Task: estimate the one-shot HSE06 on r²SCAN+rVV10 orbitals and geometries result for a free-standing (001) slab of polar orthorhombic (Pca21) HfO2 with 6 cation layers (polar axis c, 1×2 cell, with 2 × (OH⁻ added on the positive face and H⁺ added on the negative face), doped with 1 Zr for Hf per 52 Å² cell, dopants in the middle layers) (remark: not checked against measurements).
Answer: solution energy (taking up monoclinic ZrO2 and giving off monoclinic HfO2) -0.018 eV per Zr

Q: What does LAK on r²SCAN geometries give for an In atom (with a share of the trapped electrons; neighbours O at 2.12, 2.14, 2.27 and 2.44 Å; nearest metal In at 2.81 Å; 1.73 Å from the defect) at an O vacancy (charge 0; the missing O was bonded to 2 In and 1 Zn; nearest metals In at 1.7 Å, In at 2.0 Å, Zn at 2.6 Å, Ga at 3.4 Å and Ga at 3.7 Å) in amorphous InGaZnO4 (remark: such values missed their lab check, which had only other elements; a learned potential made the glass)?
A: The quadrupole coupling C_Q of ¹¹⁵In is -365 MHz and the field-gradient asymmetry η is 0.29.

Q: What does ωB97X-D3(BJ) give for gaseous Rh(EtCp)⁺ (doublet, cation of: (ethylcyclopentadienyl)rhodium)?
A: The Hirshfeld charge on the Rh atom is 0.54 e, the Hirshfeld charge on the ethylcyclopentadienyl ligand is 0.46 e, the Hirshfeld spin population on the Rh atom is 0.78 and the Hirshfeld spin population on the ethylcyclopentadienyl ligand is 0.22.

Task: estimate the optB88-vdW//rev-vdW-DF2 result for O* on Ir(111) with 5.0 pre-adsorbed O* per nm² (surface cell area 1.61 nm²) (remark: the same calculation in rev-vdW-DF2 missed its lab check on clean surfaces).
Answer: formation energy (against H2O(g) and H2(g)) 0.73 eV

Task: estimate the a collision-limit estimate on CCSD(T)//PBE0-D3(BJ) result for the gas-phase reaction MoBr → Mo + Br (remark: not checked against measurements).
Answer: log10 of an upper bound on the high-pressure rate constant in s⁻¹ (200 °C) -19.9, log10 of an upper bound on the high-pressure rate constant in s⁻¹ (300 °C) -14.0 and log10 of an upper bound on the high-pressure rate constant in s⁻¹ (400 °C) -9.8

Q: What does r²SCAN ΔSCF on r²SCAN+rVV10 geometries give for a Si atom (in H8NSi3; bonded to 3 H and N; Si-N 1.70 Å) of reacted trisilylamine (split into H8NSi3 (on Si) and H (on Si)) on Si(100)-p(2×2) (clean, buckled dimers) (coverage = 0.85/nm2) (remark: its lab check passed, but had no case like this; other products may be lower)?
A: The core-level Si 2p3/2 binding energy (from the vacuum level of the adsorbate-free surface, calibrated to one measured line) is 106.61 eV, the core-level Si 2p3/2 binding-energy shift (relative to the substrate's own line) is 2.37 eV, the initial-state part of the Si 2p3/2 shift (relative to the substrate's own line) is 1.33 eV and the final-state (screening) part of the Si 2p3/2 shift (relative to the substrate's own line) is 1.04 eV.

Task: estimate the ωB97M-V/SMD//B3LYP-D4 result for Ge-Si bond oxidation in an aqueous medium with HO2⁻ as the oxidant (SiGe represented by a GeH(GeH3)(SiH3)-SiH3 cluster) (explicit solvation by 3 extra H2O, etchant conc. 1 M, nonconcerted oxidation, alternate mechanism to the lowest found) (remark: this method missed its lab check; ωB97M-V's barriers for Ge and SiGe are far above those from measured etch rates).
Answer: Gibbs energy barrier at 25 °C (largest rise from the reactants or any minimum reached first) 46.8 kJ/mol

Task: estimate the harmonic transition-state theory on optB88-vdW//rev-vdW-DF2 result for the surface reaction HCOOH_ads → COOH_ads + H_ads on Ru(0001) with 9.8 × 10¹⁴ cm⁻² of preadsorbed CO (surface cell area 1.02 nm²) (remark: the same calculation in rev-vdW-DF2 missed its lab check on clean surfaces' barriers).
Answer: log10 of the forward rate constant in s⁻¹ (200 °C) 0.8, log10 of the forward rate constant in s⁻¹ (300 °C) 2.8, log10 of the forward rate constant in s⁻¹ (400 °C) 4.2 and log10 of the backward rate constant in s⁻¹ (300 °C, per site at unit coverages) 3.0

Q: What does rev-vdW-DF2 give for the reaction H2O* + O* → 2 OH* on Si-terminated PtSi(011) (axes b < a < c) (remark: not checked against measurements; the surface itself rearranges)?
A: The reaction energy (each species adsorbed separately) is -2.00 eV.

Q: What does scalar-relativistic r²SCAN give for the Ca + Ta system (two neutral atoms in free space) (lowest electronic state found, interaction energy divided by the bare nuclear Coulomb repulsion) (remark: not checked against measurements; lacks spin-orbit coupling, which matters here)?
A: The screening function (1 Å apart) is 0.00667, the screening function (1.1 Å apart) is 0.00471, the screening function (1.2 Å apart) is 0.00334, the screening function (1.3 Å apart) is 0.00237, the screening function (1.4 Å apart) is 0.00167 and the screening function (1.5 Å apart) is 0.00115.

Q: What does rev-vdW-DF2 give for an Rh(110) substrate with a pseudomorphic Ti coating (remark: the same calculation in r2SCAN+rVV10 missed its lab check on wetting)?
A: The energy per atom to add monolayer 1 from the unstrained bulk metal (negative if it wets) is -1.52 eV, the energy per atom to add monolayer 2 from the unstrained bulk metal is 0.40 eV, the energy per atom to add monolayer 3 from the unstrained bulk metal is -0.06 eV, the change in surface energy from the first monolayer, against the bulk metal is -2.37 J/m², the binding energy per atom of the first monolayer against free atoms (positive if bound) is 6.90 eV and the energy per atom to bury the first monolayer under the substrate's top layer is -0.48 eV.

Task: estimate the rev-vdW-DF2 result for the fragmentation of surface-bound CH2NH into surface-bound CH2 and NH on the silicon-terminated (10-11) face of MoSi2 in its hexagonal form.
Answer: C-N distance in the transition state (breaking bond) 2.41 Å, magnitude of the transition state's imaginary frequency (rigid slab) 366 cm-1, net Bader charge on the adsorbate in the transition state -1.74 e and zero-point correction to the forward barrier -0.14 eV